DFT results

Task: estimate the GGA-PBEsol result for Sc3As2S in Immm, orthorhombic (-3% (100) biaxial strain).
Answer: calculated energy gap 0.00 eV

Task: estimate the r²SCAN result for Rh2AgGa3 in P4/mmm.
Answer: ΔEf -0.42 eV per atom

Task: estimate the r²SCAN result for CsLi2Sb in Fm-3m, cubic.
Answer: me* 0.40 m0

Task: estimate the r²SCAN+D3(BJ) result for thionyl chloride in P21/m, monoclinic.
Answer: density 2.032 g/cm3, mean NN distance 1.774 Å, length of lattice vector a 4.324 Å, c 4.385 Å, β (conventional cell) 94.67 ° and average distance from the Cl site to its first coordination shell 2.108 Å